According to rev-vdW-DF2, the band of the antisymmetric deformation of CH3 bonded to N (mixed with the antisymmetric deformation of CH3 bonded to C; the lower in wavenumber of 2 such; 3 modes per cell) at the reacting site after the step O-H* + Hf(NEtMe)4 → O-Hf(NEtMe)3* + HNEtMe on Si(100)-(2×1) surface made up of H–Si–Si–OH dimers with all OH groups on one side of the row (simulation cell of 1.2 nm²) (remark: the product may have lower forms) has an ω_harm (intensity-weighted mean) of 1405 cm⁻¹.

At the PBEsol level, the band of the bend of SiH bonded to two Cl and O (mixed with the skeletal bend at SiH bonded to two Cl and O; the higher in wavenumber of 2 such; one mode per cell) at the reacting site before the step O-SiHCl2* + H2O → O-SiHCl(OH)* + HCl (earlier: SiHCl3 binds at O-H and loses Cl as HCl) on amorphous SiO2 with 4.1 OH per nm² (1.5 nm² cell) (remark: such values missed their lab check in r2SCAN+rVV10; one small patch, and a learned potential made the glass) shows a harmonic frequency of 806 cm⁻¹.